Formula  Space group  System  Theory  Result
Ba3PtTe2  Fddd  -  r2SCAN  volumetric mass density 5.95 g cm⁻³; energy relative to competing phases 84 meV per atom; atomisation energy per atom 4.35 eV per atom
BaV2O5(SeO3)  Pnma  gap: HSE06  the Bethe-Salpeter equation (on r2SCAN's bands)  lowest singlet exciton binding energy from the Bethe–Salpeter equation 1.104 eV; splitting between the lowest singlet and the lowest bright exciton 0.000 meV; energy of the first non-dark singlet exciton relative to the lowest singlet 0.000 meV; ΔEST 208.9 meV
CsMgAs  P4/nmm  -  r2SCAN  mean atomic volume 31 A^3/atom
CsAs2S3  Imm2  -  an optimally tuned hybrid (PBE-based, with a spin-orbit correction)  theoretical smallest vertical gap minus fundamental gap at the optimally tuned hybrid level 0.18 eV